Q: What does rev-vdW-DF2 give for N absorbed interstitially just under the Si-terminated IrSi(011) surface (axes b < a < c, 1.3 N atoms/nm², most stable site up to 2.15 Å deep)?
A: The largest displacement of a host atom is 0.57 Å and the strain energy of the host lattice is 1.42 eV.

Q: What does r²SCAN on HSE06 geometries give for a vacancy of O next to a vacancy of Ti in tetragonal SrTiO3 [I4/mcm] (charge -1, spin 1/2, on the O site with 4 Sr and 2 Ti at a mean 2.49 Å, about C1 symmetry, nucleus: Sr with 12 O at 2.64 to 3.02 Å, 3.02 Å from the atom with the most spin) (remark: this charge is never the stable one; some of the distortion may be the host's own; the isotropic part lacks core polarization)?
A: The isotropic ⁸⁷Sr hyperfine coupling a is 0.91 MHz and the axial ⁸⁷Sr hyperfine coupling b (A∥ = a + 2b) is -0.21 MHz.

Q: What does r²SCAN-D4//ωB97X-D3(BJ) give for the gas-phase ion-pair formation e⁻ + Ni(CO)(PMe3) → Ni(CO)⁻ + PMe3⁺ + e⁻ (remark: not checked against measurements)?
A: The thermochemical threshold energy at 0 K is 8.80 eV.

Task: estimate the r2SCAN result for arsenic impurity on a carbon site at a pure-edge Lomer dislocation in C [Fd-3m] (Burgers vector 1/2⟨110⟩, line along ⟨110⟩, glide plane (001), core structure: 5/7 ring, one defect per 10.1 Å of line) (remark: this method missed its lab check in Si; the crystal between the cell's cores is strongly sheared).
Answer: binding energy to the dislocation (positive if they attract, charge +1) 4.98 eV and binding energy to the dislocation (positive if they attract, charge 0) 7.00 eV

Task: estimate the TASK on r²SCAN geometries result for In₂O₃:Hf (Ia-3, [Hf] = 9.5×10²⁰ cm⁻³, 3.12% of In sites) (periodic array of neutral dopants, site beside 6 O, at the undoped r2SCAN lattice, site symmetry 2, no spin-orbit coupling) (remark: not checked against measurements; another form is close in energy, and other methods may prefer it).
Answer: Fermi level above the conduction band edge (undoped host with as many electrons in jellium) 1.119 eV

Q: What does r²SCAN-D4//ωB97X-D3(BJ) give for gaseous VCp (name: (cyclopentadienyl)vanadium) (remark: the triplet is spin-contaminated, so the true gap may differ much)?
A: The electronic energy of the triplet relative to the quintet is 0.54 eV.

Task: estimate the PBE0-D3(BJ) result for the gas-phase reaction Ti(OMe)4(OMe2) → Ti(OMe)4 + Me2O (remark: not checked against measurements).
Answer: bond dissociation enthalpy at 298 K 29.2 kJ/mol and reaction entropy at 298 K and 1 bar 172 J/(mol K)

Task: estimate the PBE0-D3(BJ)//ωB97X-D3(BJ) result for gaseous SiMeF2 (name: difluoro(methyl)silicon) (remark: not checked against measurements).
Answer: vertical ionization energy 9.03 eV, adiabatic ionization energy 7.74 eV, vertical electron affinity 0.84 eV and anion vertical detachment energy 2.06 eV

Q: What does HSE06 give for Fe on Al's site in alpha-Al2O3 [R-3c] (remark: less sure for a partly filled d or f shell; the host's gap may be too narrow; this method missed its lab check)?
A: The transition level above valence band (-1/-2) is 7.53 eV and the transition level below conduction band (-1/-2) is 0.58 eV.

Q: What does optB88-vdW//r²SCAN+rVV10 give for the reaction MoCl5 → MoCl4* + Cl* at a full inhibitor layer of trimethoxy(propyl)silane (bound by Si(nPr)(OMe)3 → SiC5H13O2* + CH2O* + ½ H2; 2.0 per nm²), less one molecule per cell, on W(110) (clean surface) (1.48 nm² cell) (remark: not checked against measurements; from a constrained structure, not a true saddle; other bonds change too; the reference layer relaxed to a lower form)?
A: The transition-state energy (relative to the separated reactants) is -5.64 eV and the shift of the transition-state energy by the inhibitor (inhibited less uninhibited surface, each at its best site) is 0.35 eV.

Q: What does LDA give for ZnO, layered hexagonal structure, planar layers (constrained) (clamped to the wurtzite phase's (0001) plane at 0% biaxial strain) (remark: not checked against measurements)?
A: The energy relative to the wurtzite film is 268.8 meV per formula unit.

Task: estimate the r²SCAN-D4/SMD//B3LYP-D4 with no outer waters and a literature proton hydration energy result for the aqueous half-reaction [Fe(CN)5(H2O)]²⁻ + e⁻ ⇌ [Fe(CN)5(H2O)]³⁻ (ligand, in any protonation state: cyanide) (remark: the same calculation in ωB97M-V/SMD missed its lab check; the method's mean absolute error on like measurements is 0.26 V; a species may have a lower form).
Answer: standard reduction potential vs SHE 0.05 V

Q: What does r²SCAN + Boltzmann transport give for atomic fluorine on the aluminum-terminated (100) facet of RuAl in the CsCl structure (one adatom per cell) (142 Å² surface cell) (remark: this method missed its lab check on pure metals; a wider cell would probably scatter more)?
A: The diffuseness 1 - p of electron scattering (share of drift momentum lost, 0 if specular) is 0.022, the added resistivity times thickness per surface of a thick film is 0.18 μΩ cm nm, the diffuse-scattering cross-section per defect is 1.2 Å² and the rise in resistivity times thickness over the clean surface's, scaled to one defect per nm² is 0.10 μΩ cm nm.

Q: What does r²SCAN on rescaled RPBE geometries give for the O–vacancy complex in Co [Fm-3m] (ferromagnetic) (remark: not checked against measurements; this functional tends to overestimate metals' moments)?
A: The log10 of the vacancies per host atom needed to trap half of the O (100 °C) is -15.4, the log10 of the vacancies per host atom needed to trap half of the O (400 °C) is -9.0 and the log10 of the vacancies per host atom needed to trap half of the O (800 °C) is -6.0.

Q: What does r²SCAN with half a core hole give for an O atom (neighbours In at 2.08 Å (which has 4 O), In at 2.18 Å (5 O), In at 2.28 Å (6 O), In at 2.33 Å (5 O); 2.65 Å from the defect) at an O vacancy (charge +2; the missing O was bonded to 3 In and 1 Ga; nearest metals In at 1.7 Å, Ga at 2.5 Å, In at 2.5 Å, In at 2.6 Å and Zn at 3.0 Å) in amorphous InGaZnO4 of low density (5.53 g/cm³) (remark: such values missed their lab check; a learned potential made the glass; includes a lasting rearrangement of the glass)?
A: The shift of the onset of the O K-edge absorption (relative to the same atom without the defect) is 0.34 eV and the shift of the centroid of the O K-edge absorption (relative to the same atom without the defect) is -0.08 eV.

Q: What does PBEsol on rescaled r²SCAN geometries give for an unsupported (110) film with a thickness of 0.45 nm, made of Mo [Im-3m] (2 atomic layers, 300 K, current along [001]) (remark: not checked against measurements)?
A: The ballistic conductance per width is 11.4 G₀/nm, the ballistic conductance per cross-sectional area is 1.99 ×10¹⁵ S/m², the ratio to the bulk's ballistic conductance per area is 1.52 and the ratio to the bulk's conductivity (at the same constant relaxation time) is 1.19.

Task: estimate the detailed balance with unit sticking on optB88-vdW//rev-vdW-DF2 result for adsorbed RhCl₃ on the Si-terminated (011) surface of MnP-type RhSi (axis convention b < a < c) (remark: the same calculation in rev-vdW-DF2 missed its lab check on binding energies; some starts fell apart, so it may be short-lived).
Answer: log10 of the desorption rate constant in s⁻¹ (200 °C) -32.4, log10 of the desorption rate constant in s⁻¹ (300 °C) -23.7 and log10 of the desorption rate constant in s⁻¹ (400 °C) -17.5

Q: What does PBEsol give for Al-doped polar orthorhombic ZrO₂ (Pca2₁) with Al on 6.25% of cation sites and charge-compensating vacancies on 1.56% of O sites (clamped to the polar phase's (111) plane at +1% biaxial strain, in its own lowest orientation, one quasi-random Zr30Al2O63 cell) (remark: not checked against measurements)?
A: The shortest edge of the pseudocubic cell is 5.045 Å, the middle edge of the pseudocubic cell is 5.062 Å and the longest edge of the pseudocubic cell is 5.269 Å.

Task: estimate the ωB97X-D3(BJ) result for the gas-phase reaction WCl5 + SiH3OSiOSiH3 → W(SiCl(OSiH3)2)Cl4 (second reactant: a molecular model of a twofold Si, which is a silylene; surface modeled: silica).
Answer: W-Cl distance (reacting bond in the first reactant) 2.30 Å, W-Cl Mayer bond order (reacting bond in the first reactant) 1.10 and Hirshfeld charge on the W in the first reactant 0.51 e

Task: estimate the HSE06-D3(BJ)//r²SCAN+rVV10 result for the etch step ClF(g) → Cl (on the site's own Si) + F (on the site's own Si), with the surface's Si-Si (the named bond) and Si-F parted (the first reaction of ClF near the Si-Si back bond of (*Si)3SiF) on Si(111), with one F on each top Si atom (1.15 nm² cell) (remark: r2SCAN+rVV10 missed its lab check on barriers; another bond may react more easily).
Answer: activation barrier (from the adsorbed state) 0.86 eV, transition-state energy (relative to the separated reactants) 0.77 eV, reverse barrier 4.47 eV and overall barrier (largest rise from any state to a later one) 0.86 eV

Task: estimate the unimolecular rate theory on ωB97M(2)//PBE0-D3(BJ) result for gaseous Ir(acac)(cod) (10 Pa in 100 Pa of N2, acac: acetylacetonate, cod: 1,5-cyclooctadiene) (remark: the same calculation in ωB97M-V missed its lab check on main-group rates; faster routes may be missing).
Answer: log10 of an upper bound on the total one-step unimolecular decomposition rate in s⁻¹ (100 °C) -23.9, log10 of an upper bound on the total one-step unimolecular decomposition rate in s⁻¹ (200 °C) -14.2, log10 of an upper bound on the total one-step unimolecular decomposition rate in s⁻¹ (300 °C) -7.9, log10 of an upper bound on the total one-step unimolecular decomposition rate in s⁻¹ (400 °C) -3.5 and temperature at which an upper bound on the total one-step unimolecular decomposition rate reaches 0.01 s⁻¹ 440 °C

Q: What does scalar-relativistic r²SCAN give for a neutral Nb atom interacting with a neutral Cd atom in vacuum (lowest electronic state found, relative to the separate atoms) (remark: not checked against measurements)?
A: The interaction energy (0.3 Å apart) is 11513.6 eV, the interaction energy (0.35 Å apart) is 7917.8 eV, the interaction energy (0.4 Å apart) is 5461.7 eV, the interaction energy (0.45 Å apart) is 3873.6 eV, the interaction energy (0.5 Å apart) is 2844.9 eV and the interaction energy (0.6 Å apart) is 1636.7 eV.

Task: estimate the scalar-relativistic r²SCAN result for a neutral Be atom interacting with a neutral Ba atom in vacuum (lowest electronic state found, classical scattering by the repulsive part of the potential, Ba striking Be at rest, by laboratory energy) (remark: not checked against measurements).
Answer: nuclear stopping cross section (at 1624 eV) 539 eV Å², nuclear stopping cross section (at 4871 eV) 833 eV Å², nuclear stopping cross section (at 16238 eV) 1210 eV Å² and nuclear stopping cross section (at 48714 eV) 1480 eV Å²

Q: What does a mean-field microkinetic model on rev-vdW-DF2 (worse than guessing on published processes) give for thermal ALD of ruthenium on Ru(0001) with RuH₂(PF₃)₄ as the precursor, followed by HI and then H₂ (doses: 10 Pa for 2 s then 100 Pa for 10 s then 100 Pa for 10 s, with 5 s purges) (remark: this model missed its lab check; by-products leave only because the model's crowding weakens their binding; unlimited, CVD-like growth from an endless supply of gas)?
A: The net Ru growth per cycle (300 °C) is 0.29 atoms/nm² and the net Ru growth per cycle (400 °C) is 0.42 atoms/nm².

Task: estimate the ωB97M-V/C-PCM//B3LYP-D4 result for the aqueous cleavage of the B-O bond of B(OH)2-OPO(OH)2 (a cluster model of borophosphosilicate glass) by F⁻ (3 further explicit waters, etchant at 1 mol/L, associative path) (remark: this method missed its lab check; the change with temperature is unreliable).
Answer: log10 of the Eyring rate per bond in s⁻¹ (80 °C, 1 mol/L of etchant) 7.6

Task: estimate the PBEsol result for Ba-doped rock-salt MgO (1 Ba replacing Mg in 16 formula units) (stress-free, space group Im-3m) (remark: not checked against measurements).
Answer: lowest zone-center optical phonon (32-atom cell, no LO-TO splitting) 101 cm-1 and highest zone-center optical phonon (32-atom cell, no LO-TO splitting) 691 cm-1

Q: What does ωB97X-D3(BJ) give for the gas-phase ligand exchange Ru(EtCp)(dmpd) + AlH3 → RuH(EtCp) + AlH2(dmpd) (dmpd: 2,4-dimethylpentadienyl)?
A: The Ru-C distance (reacting bond in the first reactant) is 2.13 Å, the Ru-C Mayer bond order (reacting bond in the first reactant) is 2.96, the Hirshfeld charge on the Ru in the first reactant is 0.34 e, the Al-H distance (reacting bond in the second reactant) is 1.59 Å, the Al-H Mayer bond order (reacting bond in the second reactant) is 0.95 and the Hirshfeld charge on the Al in the second reactant is 0.49 e.

Q: What does B2GP-PLYP-D3(BJ)//ωB97X-D3(BJ) give for gaseous PdBr2 (name: palladium dibromide) (remark: not checked against measurements; spin-contaminated)?
A: The vertical ionization energy is 10.12 eV.

Task: estimate the r²SCAN+rVV10 result for the reaction Al-O + NH3 → Al-NH2 + H-O of one molecule with one Al-O bond in amorphous HfAl2O5 (at one 1.83 Å bond picked for a low transition state and for a low product, with the attacked Al bonded to 4 O, and the leaving O to 2 Al and 1 Hf at angles of 109° and 132° to the bond, in the product) (remark: a learned potential made the glass; other bonds change too).
Answer: distance from the attacked Al to the leaving O 2.39 Å, distance from the attacked Al to the molecule's N 1.90 Å, distance from the molecule's N to the transferred H 3.34 Å and distance from the leaving O to the transferred H 1.02 Å

Q: What does r²SCAN+rVV10 give for the etch step CH2F2(g) → CH2F (on 1 N) + F (on 1 Si) (CH2F2 breaking its C-F bond) on bare β-Si3N4(0001) (1.50 nm² cell) (remark: the surface is metastable, as it has a lower form)?
A: The zero-point correction to the activation barrier (from the adsorbed state) is -0.10 eV, the zero-point correction to the transition-state energy (relative to the separated reactants) is -0.06 eV, the zero-point correction to the adsorption energy before reaction is 0.04 eV and the zero-point correction to the reaction energy (from the separated reactants to the product) is 0.05 eV.

Task: estimate the DD-RSH-CAM result for a Ba substitutional in alpha-Ge (remark: an unsure finite-size correction; a charge may not be stable; not converged with the cell's size; spin-orbit coupling matters here, and is left out; this method missed its lab check).
Answer: transition level above valence band (-1/-2) 0.45 eV and transition level below conduction band (-1/-2) 0.26 eV

Task: estimate the optB88-vdW//rev-vdW-DF2 result for CH₃N(C)CH₂CH₂NCH₂* → CH₃N(C)CH₂CH₂NCH* + H* on Al/Ni-terminated NiAl(110) (remark: not checked against measurements).
Answer: reaction energy (each species adsorbed separately) 0.04 eV